| crystal | symmetry | case | functional | remark | result |
|---|---|---|---|---|---|
| Si(001) with an overlayer of Al2O3 | - | O atom (bonded to 1 P at 1.65 Å and 1 Si at 1.67 Å with an angle of 158°; bonded to the added P; 0.1 Å into the Si from the interface) at a Si dangling bond (backed by two Si and one O) with P in place of the Si (charge 0; 0.5 Å into the Si from the interface) in a stack | r2SCAN ΔSCF on HSE06 geometries | atoms' shifts narrowly missed their lab check; one small model of the interface | ΔBE (O 1s, same atom, with defect minus without) 0.13 eV |
| clean Cu(110) | - | O atom (in C6H5CoO; bonded to C) of the adsorbed product of the step CoCp(CO)2 → Co(C5H5)(CO)* + CO*, surface concentration Γ = 0.93 nm⁻² | r2SCAN on r2SCAN+rVV10 geometries | the product may have lower forms | Bader charge on O in the ground state -1.14 e; Bader charge on O in the core-hole state, including the charge of the hole -0.75 e; number of electrons gained by the adsorbate on core-hole formation from Bader analysis, which overestimates the charge transfer 0.82 |
| monoclinic Ga2O3 | - | Be–Ti complex (BeGa–TiGa), charge +1, spin 1/2, on the Ga site with 4 O at a mean 1.84 Å and the Ga site with 6 O at a mean 2.00 Å, about Cs symmetry, nucleus: Be with 4 O at 1.59 to 1.92 Å, part of the defect, 1.92 Å from the atom with the most spin | PBEsol on HSE06 geometries | - | isotropic ⁹Be HFCC a_iso 2.54 MHz; dipolar hyperfine coupling constant T of ⁹Be (A∥ = a_iso + 2T) -0.67 MHz; ⁹Be quadrupole coupling constant 0.96 MHz; atomic spin population (Voronoi partitioning) -0.007 electrons |
| In-Ga-O in the amorphous phase (In:Ga at. ratio 1:5) | - | O atom (bonded to 3 Ga; 2.65 Å from the defect) at interstitial H (charge -1; as a hydroxyl; nearest metals Ga at 2.5 Å, Ga at 2.5 Å, Ga at 2.6 Å, Ga at 2.6 Å and Ga at 3.0 Å) | HSE06 on r2SCAN geometries | such values missed their lab check; a learned potential made the glass; metals trap two of the electrons, and in HSE06 such forms are almost never as stable as charge +1 | ¹⁷O NMR quadrupolar coupling parameter C_Q 5.71 MHz |
| diffusion of the pair of substitutional Al and a vacancy on Ta sites along the Σ7 (21-30) twin boundary in WC-type TaN | - | - | PBEsol | not checked against measurements | Em along [0001] 3.50 eV; Em along [4-510] 5.84 eV |
| monoclinic HfO2 | P21/c | Sr on Hf's site next to interstitial H, in its lowest form at each charge | HSE06 | not checked against measurements | lowest of the three principal elastic dipole components, charge -1, Fermi level pinned to the VBM (positive = lattice dilation) 12.1 eV; middle of the three eigenvalues of the elastic dipole P, charge state q = -1, Fermi level pinned at the VBM, P > 0 for expansion 18.7 eV; largest principal value of the elastic dipole tensor in charge state -1 with the Fermi level at the VBM (positive for lattice expansion) 26.4 eV |
| CF2 on (111)-oriented diamond with a single hydrogen atom bonded to every surface carbon | - | molecular adsorption, coverage 1.14 nm⁻² | rev-vdW-DF2//r2SCAN+rVV10 | not checked against measurements | ΔE_ads (negative means binding) -0.13 eV |
| S substituting for Co at the Σ9 (221)[1-10] symmetric tilt grain boundary in fluorite CoSi2 | - | substituting for Co 1.4 Å from the boundary plane, one solute atom per 1.27 nm² | r2SCAN | not checked against measurements | segregation energy E_seg (zero: solute substituting in bulk CoSi2, negative: bound) 0.39 eV |